Computed values

crystal	symmetry	case	theory	result
In2Al3N5	C2	-	DFT (PBEsol)	calculated widest gap near the Fermi level 1.764 eV; calculated gap between filled and empty levels 1.764 eV
La3Ga6SiGe5	R3	-	DFT (PBEsol)	density of states within about 0.4 eV of the Fermi level 0.357 states/eV per atom; energy of mixing from LaGa2Ge2 and LaGa2Si2 in the P-3m1 structure -0.224 meV/atom
tetragonal CrFeNbTa(110) surface	P4mm	8.6 Å slab	HISS	density of states within about 0.2 eV of the Fermi level 0.499 states/eV per atom; spin polarisation near the Fermi level 2.06 %; largest spin moment on one atom 3.416 μB
ZrTiW2Si8	C222	neutral Si vacancy (next to 5 Si, 2 Ti, 2 W and 1 Zr), 24-atom cell	r2SCAN meta-GGA	mean outward shift of the defect site's first shell of neighbours -0.039 Å; largest shift of a host atom 0.180 Å